Task: estimate the WC result for Sc6B2InSn (space group #225).
Answer: density of states within about 0.4 eV of the Fermi level 0.700 states/eV per atom

Q: What does rVV10 give for ordered GaSb0.75As0.25 (space group #156)?
A: The density of states within about 0.2 eV of the Fermi level is 0.043 states/eV per atom.

Task: estimate the DFT (r2SCAN) result for Ir7Rh (space group #225).
Answer: density of states within about 0.2 eV of the Fermi level 0.933 states/eV per atom

Task: estimate the r2SCAN+rVV10 result for VNi (space group P2/m).
Answer: formation energy -0.17 eV/atom

Q: What does DFT (r2SCAN) give for EuNi3 (space group #166)?
A: The bulk modulus is 82 GPa.

Task: estimate the DFT-PBEsol result for Pt4Sn (space group I4/m).
Answer: density of states within about 0.2 eV of the Fermi level 0.744 states/eV per atom

Q: What does sX-LDA give for H (space group #194)?
A: The calculated band gap is 8.52 eV.
As measured, H2 (solid, P63/mmc) has a band gap of 15.0 eV (solid molecular hydrogen).

Q: What does PET-OMat-S (machine-learned potential) give for ZrIrZnIn (space group #216) (-1% uniaxial strain along [110])?
A: The volume is 17.7 Å³/atom.

Task: estimate the r2SCAN+D3(BJ) result for GaCl3 (space group #2).
Answer: calculated smallest direct gap 4.782 eV

Task: estimate the DFT (r2SCAN) result for Na2TaBiO6 (space group #146) (at 4 GPa).
Answer: lowest optical phonon at the zone centre (negative if imaginary) 65.96 cm⁻¹, mean electronic relative permittivity 4.944, long-wavelength refractive index (mean over directions) 2.223 and birefringence (extraordinary less ordinary index) 0.020

Q: What does B1WC give for Bi6WO12 (space group #148) (+3% shear strain between [1-100] and [11-20])?
A: The calculated band gap is 3.39 eV.

Q: What does HISS give for Ca3AuIn2 (space group P4/mmm)?
A: The calculated band gap is 0.00 eV.

Q: What does DFT-PBEsol give for CsRb2At3 (space group #164)?
A: The lowest optical phonon at the zone centre (negative if imaginary) is 29.97 cm⁻¹, the mean electronic relative permittivity is 3.176, the long-wavelength refractive index (mean over directions) is 1.782 and the birefringence (extraordinary less ordinary index) is 0.003.

Task: estimate the HSE06+D3 result for ScClIBr (space group #5).
Answer: mean distance from I to its 2 nearest neighbours 2.870 Å and mean distance from Br to its 2 nearest neighbours 2.656 Å

Task: estimate the DFT-PBEsol result for Ti3RuCd2 (space group #123).
Answer: density of states within about 0.2 eV of the Fermi level 0.926 states/eV per atom, spin polarisation near the Fermi level -13.27 %, shear modulus (Hill average) 48.52 GPa, Young's modulus (Hill average) 129.1 GPa, elastic constant C11 211.4 GPa and elastic constant C12 87.52 GPa

Task: estimate the DFT (LDA) result for CaAu2Te2 (space group #164).
Answer: formation energy -0.61 eV/atom